optB88-vdW//rev-vdW-DF2 gives Ru(CH2CHCHCH2)(PhEt) adsorbed on Ru(10-15) (PhEt: ethylbenzene) (remark: the same calculation in rev-vdW-DF2 missed its lab check on binding energies) a ΔG of adsorption at 200 °C and a pressure of 10 Pa, harmonic adsorbate model of -3.21 eV, a ΔG of adsorption at 300 °C and a pressure of 10 Pa, harmonic adsorbate model of -2.94 eV and a ΔG of adsorption at 400 °C and a pressure of 10 Pa, harmonic adsorbate model of -2.67 eV.

HSE gives N on As's site next to a vacancy of Ga in zinc-blende GaAs in F-43m (charge -2, spin 1/2, about C1 symmetry, nucleus: N with 3 Ga at 1.92 Å, part of the defect, 4.27 Å from the atom with the most spin) a ¹⁴N principal hyperfine coupling constant (smallest in magnitude) of -0.11 MHz, a ¹⁴N HFC principal value A<sub>ii</sub> (second largest in magnitude) of -0.18 MHz, a ¹⁴N HFC tensor principal value of greatest magnitude of 0.24 MHz and a core spin-polarisation contribution to the ¹⁴N Fermi contact term of -0.12 MHz.

r2SCAN+rVV10 gives a SrTiO<sub>3</sub>-based perovskite alloy with 1 La on the Sr sublattice and 1 Ga on the Ti sublattice per 8 formula units (one quasi-random cell, stress-free) (remark: not checked against measurements) a total energy relative to the perovskite end members (0.875 SrTiO<sub>3</sub> + 0.125 LaGaO<sub>3</sub>) of 3.3 meV per formula unit.

ωB97M-V//ωB97X-D3(BJ) gives the gas-phase dissociative ionization e⁻ + TaCl4(NEtMe) → TaCl3(NEtMe) + Cl⁺ + 2 e⁻ (remark: not checked against measurements) a thermodynamic threshold energy at 0 K of 16.69 eV.

DFT-LDA gives wz-GaN:Ca,Si with 8.33% Ca and 8.33% Si as percentages of all cation sites (stress-free, one quasi-random Ga40Ca4Si4N48 cell) (remark: not checked against measurements) a k_t² of 2.0 %.

HSE06 on r2SCAN geometries gives an In atom (neighbours O at 2.05, 2.08, 2.11, 2.19 and 2.33 Å; nearest metal In at 3.17 Å; 2.08 Å from the defect) at an O vacancy (charge +2; the missing O was bonded to 1 In and 2 Ga; nearest metals Ga at 2.0 Å, In at 2.1 Å, Ga at 2.3 Å, Zn at 2.7 Å and In at 3.4 Å) in a-InGaZnO (In:Ga:Zn = 3:1:1) (remark: such values missed their lab check, which had only other elements; a learned potential made the glass; the sign means little, as η is near 1) a C_Q (e²qQ/h) of ¹¹⁵In of -290 MHz and a quadrupolar asymmetry parameter η<sub>Q</sub> of 0.93.

r²SCAN gives an O vacancy with 2 N in place of 2 O beside it near the interface of amorphous HfO<sub>2</sub> on amorphous InGa<sub>3</sub>Zn<sub>2</sub>O<sub>8</sub> (0.7 Å into the amorphous InGa3Zn2O8 from interface 1) (remark: one site in one model; shallow levels aren't counted; the defect moves or rebonds away from this site; includes a wider rearrangement of the stack) an equilibrium trap charge state with E<sub>F</sub> at E<sub>v</sub> of a-InGa<sub>3</sub>Zn<sub>2</sub>O<sub>8</sub> of 4 e and an equilibrium charge state at E<sub>F</sub> = E<sub>C</sub> in a-InGa<sub>3</sub>Zn<sub>2</sub>O<sub>8</sub> of 0.00 e.

HSE predicts that Mg on Zr's site in ZrSiO4 in I41/amd (with the pure elements as reservoirs) (remark: a hybrid suits this metal reservoir poorly; not checked against measurements) has an E<sub>form</sub> (E<sub>F</sub> at midgap) of 4.87 eV, a defect charge state q (E<sub>F</sub> at midgap) of -2 e, a formation energy (charge 0, Fermi level at VBM) of 8.97 eV and a formation energy (charge -2, Fermi level at VBM) of 11.32 eV.